Simulation summary

DFT-r2SCAN run on N2TaTi (I4_1/amd, No. 141), N-site Zn, atomically ordered alloy finished: Zn Bader charge = -1.19 e, atomic magnetic moment of zinc = 0 μB, Ω_rel = 12.3 Å3, nearest Zn–Ti separation = 2.29 Å, nearest Zn–Ta separation = 2.36 Å
DFT-r2SCAN run on zinc-blende ZnS (F-43m, No. 216), H-vacancy pair (H(i)–V(S)), in the q = +1 charge state finished: Zn Bader charge (mean of 2 atoms, 1.9 Å from defect centre) = 0.91 e, Zn Bader charge (mean of 2 atoms, 3.1 Å from defect centre) = 0.91 e, S Bader charge (mean of 6 atoms, 3.6 Å from defect centre) = -0.94 e, Bader charge of one S atom 3.9 Å from the defect center = -0.93 e, S Bader charge (mean of 4 atoms, 4.1 Å from defect centre) = -0.93 e